B-tantala, Mo_Ta, chemical potentials referenced to the elemental phases / r²SCAN with HSE06 band edges (remark: not checked against measurements) / formation energy with the Fermi level at midgap 3.27 eV / lowest-formation-energy charge state at midgap 1 e
fragmentation of a free SiCl molecule into Si⁺ + Cl⁻ by inelastic electron scattering / B2GP-PLYP-D3(BJ)//ωB97X-D3(BJ) (remark: not checked against measurements) / 0 K thermochemical threshold energy 8.82 eV